{"formula": "CuAu-I ordered In0.5Ga0.5As", "sg": "P-4m2, No. 115", "xc": "PET-OMat-S (machine-learned potential)", "minimum optical phonon frequency ω_min at the Γ point (imaginary modes negative) [cm-1]": 53.63}
{"formula": "cubic scandium mononitride", "case": "(001)-plane biaxial strain: +3%, cell clamped out of plane", "xc": "LDA", "minimum optical phonon frequency ω_min at the Γ point (imaginary modes negative) [cm-1]": 217.5}
{"formula": "ordered Ga0.5Al0.5N", "sg": "R3m, No. 160", "case": "+3% isotropic strain within the (0001) plane", "xc": "r2SCAN", "minimum optical phonon frequency ω_min at the Γ point (imaginary modes negative) [cm-1]": 189.1}
{"formula": "Hf2TiNbSi4", "sg": "Pmmm", "xc": "MACE-MPA-0 (machine-learned potential)", "minimum optical phonon frequency ω_min at the Γ point (imaginary modes negative) [cm-1]": -110.1}
{"formula": "Ca2CdO4Zn", "sg": "P4/mmm, No. 123", "xc": "SevenNet-l3i5 (machine-learned potential)", "minimum optical phonon frequency ω_min at the Γ point (imaginary modes negative) [cm-1]": -180.0}
{"formula": "MnOsTi2", "sg": "Fm-3m, No. 225", "case": "P = 1.5 GPa", "xc": "SevenNet-0 (machine-learned potential)", "minimum optical phonon frequency ω_min at the Γ point (imaginary modes negative) [cm-1]": 107.2}
{"formula": "zirconium monocarbide", "sg": "P63/mmc, No. 194", "case": "P = 10 GPa", "xc": "PET-OMat-S (machine-learned potential)", "minimum optical phonon frequency ω_min at the Γ point (imaginary modes negative) [cm-1]": 213.4}
{"formula": "Ga4NP3", "sg": "P-4m2, No. 115", "case": "sheared by +6.75% between the [100] and [001] axes", "xc": "PBE", "minimum optical phonon frequency ω_min at the Γ point (imaginary modes negative) [cm-1]": 83.01}